Computed values

the gas-phase abstraction BBr3 + SiCl3 → BBr2 + SiBrCl3 by PBE0-D3(BJ)//ωB97X-D3(BJ) (remark: the same calculation in ωB97M-V missed its lab check on activation energies) => ΔH‡(298 K) relative to separated reactants on the doublet surface 34.7 kJ/mol
gas-phase reaction Ru(hfac)3 + H2O → Ru(OH)(hfac)2 + Hhfac, hfac: hexafluoroacetylacetonato by ωB97M(2)//PBE0-D3(BJ) (remark: not checked against measurements; the saddle lies below the separated products; a lower saddle may have been missed; the barrier from the reactants' complex may be much higher) => one-step activation enthalpy at 298 K relative to the separated reactants 110.8 kJ/mol
the gas-phase reaction Al(iPr-amd)Cl2 → Al(CH3)Cl2 + CH3CH(CH3)NCNCH(CH3)CH3, iPr-amd: N,N'-diisopropylacetamidinate by ωB97M-V//PBE0-D3(BJ) (remark: this method missed its lab check on main-group barriers; the saddle lies below the separated products; a bond opens before this saddle, over an unknown barrier) => activation enthalpy of an individual reaction step at 298 K 255.9 kJ/mol
gas-phase reaction Rh(EtCp)(cod) → RhH(cod) + cyclo[C(CHCH3)CHCHCHCH], cod: 1,5-cyclooctadiene by r²SCAN-D4//PBE0-D3(BJ) (remark: the same calculation in ωB97M-V missed its lab check on main-group barriers; the saddle lies below the separated products) => activation enthalpy of an individual reaction step at 298 K 305.0 kJ/mol
gas-phase reaction Al(C2H5)2(EtCp) → Al(cyclo[C(CH2CH2)CHCHCHCH])(C2H5) + C2H6 by CCSD(T)//PBE0-D3(BJ) (remark: the same calculation in ωB97M-V missed its lab check on main-group barriers) => activation enthalpy of an individual reaction step at 298 K 207.7 kJ/mol
Ru(CO)4 + NH3 → RuH(NH2)(CO)4 (gas phase, oxidative addition) by CCSD(T)//ωB97X-D3(BJ) (remark: the same calculation in ωB97M-V missed its lab check on activation energies; its basis overbinds saddles with such heavy atoms, so the barrier is probably too low) => ΔH‡(298 K) relative to separated reactants on the singlet surface 75.1 kJ/mol
gas-phase reaction Ti(OiPr)4 + H2O → Ti(OH)(OiPr)3 + iPrOH by ωB97M(2)//PBE0-D3(BJ) (remark: not checked against measurements; the saddle lies below the separated products; the barrier from the reactants' complex may be much higher) => one-step activation enthalpy at 298 K relative to the separated reactants 12.9 kJ/mol
gas-phase formation of TiClF3 and HF from TiF4 and HCl by protonolysis by PBE0-D3(BJ)//ωB97X-D3(BJ) (remark: the same calculation in ωB97M-V missed its lab check on activation energies) => ΔH‡(298 K) relative to separated reactants on the singlet surface 42.8 kJ/mol
the gas-phase protolysis Ir(MeCp)(chd) + HI → Ir(chd)I + MeCpH, MeCpH: 1-methylcyclopentadiene, chd: 1,3-cyclohexadiene by r²SCAN-D4//ωB97X-D3(BJ) (remark: the same calculation in ωB97M-V missed its lab check on activation energies; the saddle lies below the separated products) => ΔH‡(298 K) relative to separated reactants on the singlet surface 62.1 kJ/mol
gas-phase reaction SiH3(NEt2) + H2O → SiH2(NEt2)(OH) + H2 by CCSD(T)//PBE0-D3(BJ) (remark: not checked against measurements; the barrier from the reactants' complex may be much higher) => one-step activation enthalpy at 298 K relative to the separated reactants 131.2 kJ/mol
gas-phase reaction CH2CCHC(CH2)OH → CH2CCHCCH + H2O by r²SCAN-D4//PBE0-D3(BJ) (remark: the same calculation in ωB97M-V missed its lab check on main-group barriers) => activation enthalpy of an individual reaction step at 298 K 275.1 kJ/mol
gas-phase reaction W(OEt)5 → W(OH)(OEt)4 + C2H4 by PBE0-D3(BJ)//ωB97M-V (remark: not checked against measurements) => single-step barrier height in enthalpy at 298 K 236.2 kJ/mol
gas-phase reaction Sb(OEt)3 → SbH(OEt)2 + MeCHO by PBE0-D3(BJ) (remark: not checked against measurements) => single-step barrier height in enthalpy at 298 K 166.7 kJ/mol, entropy of activation at 298 K and 1 bar (one step) -19 J/(mol K)
the gas-phase protolysis Ni(CH2CHCH2)2 + HCl → Ni(CH2CHCH2)Cl + CH3CHCH2 by PBE0-D3(BJ)//ωB97X-D3(BJ) (remark: the same calculation in ωB97M-V missed its lab check on activation energies) => ΔH‡(298 K) relative to separated reactants on the singlet surface 26.8 kJ/mol
the gas-phase reaction Zr(MeCp)2Me(OMe) + NH3 → Zr(MeCp)2Me(NH2) + MeOH by r²SCAN-D4//ωB97M-V (remark: not checked against measurements; the saddle lies below the separated products; the barrier from the reactants' complex may be much higher) => one-step activation enthalpy at 298 K relative to the separated reactants 60.5 kJ/mol
gas-phase reaction Si2Cl6 + NH3 → Si(SiCl3)Cl2(NH2) + HCl by ωB97M-V//PBE0-D3(BJ) (remark: not checked against measurements; the barrier from the reactants' complex may be much higher) => one-step activation enthalpy at 298 K relative to the separated reactants 40.4 kJ/mol, single-step Gibbs energy of the transition state relative to separated reactants at 298 K and 1 bar 84 kJ/mol, single-step Gibbs energy of the transition state relative to separated reactants at 500 K and 1 bar 115 kJ/mol, single-step Gibbs energy of the transition state relative to separated reactants at 700 K and 1 bar 144 kJ/mol